Calculated properties

formula, symmetry, case, functional, remark, result
wurtzite GaN, P63mc, "Be on Ga's site next to a vacancy of Ga, net spin 2 μB at charge +2 and 1 μB at charge +1", HISS, the same atoms are lower as another defect; such values missed their lab check, 0 K emission peak width (FWHM) for capture of a CBM electron by the +2 charge state 0.45 eV
diamond cubic Si, Fd-3m, "Au on Si's site next to Sn on Si's site, net spin 1 μB at charge 0 and 0 μB at charge -1", DD-r2SCAN, such values missed their lab check, 0 K emission peak width (FWHM) for capture of a CBM electron by the 0 charge state 0.10 eV; free-to-bound emission linewidth at 0 K (hole capture in charge state -1) 0.10 eV
InGaZnO4, P2/m, "W on In's site next to interstitial O, with its cations ordered, on the In site with 6 O neighbours at a mean 2.19 Å, net spin 0 μB at charge +1 and 1 μB at charge 0, in a metastable form at charge +1", HSE06, such values missed their lab check, free-to-bound emission linewidth at 0 K (hole capture in charge state 0) 0.47 eV
beta-Ga2O3, C2/m, "Au on Ga's site, on the Ga site with 6 O neighbours at a mean 2.00 Å, net spin 0 μB at charge 0 and 1 μB at charge -1", DD-r2SCAN, the host also self-traps holes; such values missed their lab check, free-to-bound emission linewidth at 0 K (hole capture in charge state -1) 0.57 eV